Relaxed structures from a DFT study of these cases:
- a Si dangling bond (backed by two Si and one Ge, a model of the Pb1 centre) with N in place of the Si near the interface of SiO2 on Si0.75Ge0.25(001) strained to Si
- a Si dangling bond (backed by two Si and one Ge, a model of the Pb1 centre) near the interface of SiO2 on Si0.75Ge0.25(001) strained to Si

They can include metastable forms and reference structures, such as a clean host or a free molecule. Learned potentials proposed many of the starting structures, and made any amorphous part.

A periodic cell (Ge20H5NO69Si112), relaxed in HSE06:
207
Lattice="10.8886 0 0 0 10.8886 0 0.5327 0.1803 30.2467" pbc="T T T"
O 2.843 8.179 0.19
O 8.336 2.702 0.288
Si 4.45 4.124 0.638
Si 1.69 7.085 0.633
Si 1.314 1.254 0.722
Si 3.957 9.305 0.664
Si 7.262 1.555 0.79
Si 7.494 7.366 0.796
Si 9.18 9.104 0.773
Si 9.459 3.763 0.869
Si 2.857 5.405 1.869
Si 8.347 5.508 2.005
Si 0.124 8.185 1.996
Si 5.612 8.187 1.962
Si 2.836 10.899 2.005
Si 5.698 2.759 2.073
Si 8.31 10.838 2.118
Si 0.07 2.576 2.188
Si 4.232 1.385 3.343
Si 1.535 4.042 3.321
Si 4.237 6.762 3.284
Si 7.023 4.13 3.423
Si 9.728 6.786 3.403
Si 1.494 9.526 3.381
Si 6.879 9.529 3.427
Si 9.637 1.259 3.539
Si 2.897 2.739 4.727
Si 2.901 8.147 4.681
Si 8.321 8.165 4.729
Si 8.339 2.734 4.802
Ge 0.173 5.377 4.772
Ge 5.558 5.426 4.767
Ge 5.53 10.888 4.804
Ge 0.142 10.799 4.864
Ge 1.565 6.798 6.147
Ge 1.54 1.376 6.171
Ge 6.959 1.38 6.192
Si 9.697 4.028 6.204
Si 4.213 4.052 6.173
Ge 6.971 6.816 6.168
Si 9.631 9.449 6.209
Si 4.183 9.475 6.164
Si 8.332 5.399 7.535
Si 0.137 8.119 7.538
Si 2.866 10.848 7.544
Si 0.153 2.695 7.598
Si 5.571 2.727 7.557
Si 2.896 5.413 7.562
Si 5.57 8.167 7.556
Si 8.317 10.853 7.565
Si 9.657 1.324 8.947
Si 4.212 1.351 8.878
Si 1.554 4.038 8.93
Si 6.974 4.047 8.903
Si 4.225 6.798 8.931
Si 9.676 6.761 8.892
Si 1.498 9.48 8.886
Si 6.949 9.504 8.921
Si 8.326 8.123 10.243
Si 2.935 2.702 10.3
Si 8.304 2.704 10.305
Ge 5.601 5.398 10.299
Ge 11.03 5.383 10.287
Si 2.865 8.179 10.279
Ge 11.016 10.795 10.318
Ge 5.542 10.879 10.282
Ge 1.573 1.31 11.672
Ge 6.887 1.383 11.734
Si 4.283 4.025 11.736
Si 9.673 4.022 11.689
Ge 1.528 6.792 11.692
Ge 6.993 6.793 11.709
Si 9.626 9.405 11.694
Si 4.183 9.532 11.69
Si 11.058 2.66 12.997
Si 2.949 5.426 13.036
Si 5.559 8.193 13.003
Si 8.226 10.771 12.98
Si 8.352 5.377 13.086
Si 10.965 8.052 13.108
Si 2.893 10.862 13.155
Si 5.581 2.746 13.263
Si 9.62 1.247 14.203
Si 1.574 4.031 14.3
Si 4.288 6.832 14.383
Si 1.47 9.418 14.383
Si 6.888 9.48 14.418
Si 4.157 1.386 14.626
Si 7.111 4.082 14.588
Si 9.646 6.666 14.557
Si 10.887 10.751 15.581
Si 2.799 8.049 15.733
Si 8.707 2.721 15.79
Ge 5.793 5.674 15.847
Si 8.241 8.122 15.785
Si 2.896 2.982 15.94
Ge 11.019 5.099 15.858
Ge 5.646 10.916 15.9
O 0.794 1.013 16.425
N 10.164 3.447 16.536
Si 9.418 9.663 17.011
Si 4.224 4.511 17.071
Si 3.989 9.568 17.087
Si 7.449 1.175 17.15
Si 1.785 6.395 17.161
Si 0.395 2.335 17.28
O 1.9 2.952 17.311
Ge 6.921 7.139 17.519
O 8.408 10.817 17.619
O 3.086 5.547 17.668
H 3.032 10.522 17.719
O 5.077 3.859 18.294
O 10.042 8.857 18.289
O 6.887 1.941 18.473
O 1.12 7.085 18.469
Si 5.368 8.579 18.641
O 10.71 1.777 18.682
Si 6.384 3.347 19.087
O 7.627 4.399 19.082
Si 10.637 7.611 19.128
O 9.606 6.353 19.18
Si 8.03 5.959 19.359
O 5.939 9.886 19.477
O 4.815 7.548 19.794
Si 10.737 1.458 20.26
O 5.869 3.117 20.586
O 11.001 8.198 20.586
O 0.513 10.89 20.623
O 9.21 1.397 20.822
O 0.669 2.67 20.902
O 7.729 6.257 20.939
O 4.585 0.841 20.97
Si 5.598 10.472 20.954
O 3.26 3.075 21.194
Si 4.694 2.395 21.425
Si 4.594 7.715 21.391
Si 10.851 9.576 21.418
O 1.56 5.036 21.648
O 6.959 11.008 21.612
O 3.067 7.305 21.695
O 9.273 9.817 21.696
Si 1.784 3.417 21.779
O 4.907 9.26 21.784
Si 8.521 0.35 21.855
O 5.569 6.759 22.245
Si 7.045 6.128 22.407
Si 2.293 6.169 22.538
O 0.714 9.37 22.833
O 6.959 4.581 22.888
O 5.172 2.566 22.962
O 8.717 0.912 23.345
O 1.564 2.862 23.275
O 3.399 5.343 23.379
O 1.285 6.895 23.557
O 7.82 6.967 23.556
Si 6.159 3.52 23.82
H 1.981 3.289 24.027
Si 0.652 8.299 24.048
O 10.028 7.989 24.474
O 7.157 2.573 24.659
Si 8.044 1.226 24.767
O 5.277 4.368 24.877
Si 3.874 5.151 24.894
Si 8.646 7.31 24.906
O 7.126 10.841 25.207
O 1.436 8.892 25.313
O 2.704 4.234 25.551
O 4.029 6.587 25.59
O 8.88 5.926 25.732
O 9.263 1.494 25.791
O 7.911 8.392 25.871
O 5.399 8.85 26.008
Si 6.847 9.573 26.182
H 2.9 10.732 26.213
O 0.743 2.695 26.418
Si 2.135 9.548 26.615
Si 4.483 7.686 26.683
Si 10.126 2.281 26.896
Si 2.016 3.585 26.86
O 9.361 3.684 27.214
Si 8.997 5.271 27.21
O 3.154 8.426 27.24
O 3.123 2.66 27.582
O 5.312 4.168 27.654
O 1.006 9.996 27.691
O 6.912 10.183 27.688
O 1.6 4.796 27.83
O 5.31 6.857 27.816
O 5.366 1.461 28.002
O 7.579 5.47 27.953
O 10.178 6.073 28
O 10.307 1.232 28.127
Si 4.577 2.848 28.257
Si 6.014 5.482 28.32
Si 6.15 0.248 28.751
Si 0.58 5.543 28.828
Si 11.013 10.802 28.78
O 9.942 9.778 29.449
O 1.407 6.721 29.556
H 7.756 7.297 29.609
O 5.105 10.217 29.579
O 7.22 0.949 29.728
O 4.433 3.157 29.84
O 10.925 4.461 29.886
O 5.827 5.361 29.933
O 1.03 0.367 30.033
H 2.433 2.412 30.054
